Computed values

Formula & Symmetry & Method & C44 [GPa] & VRH Poisson's ratio & Longitudinal sound velocity vl (polycrystalline) [km/s] & Shear sound speed (polycrystalline) [km/s] & Debye characteristic temperature from elastic data [K] \\
\hline
tetragonal Pd8Sn intermetallic & I4/mmm & SevenNet-l3i5 (machine-learned potential) & 61.64 & 0.376 & 4.374 & 1.948 & 259.5 \\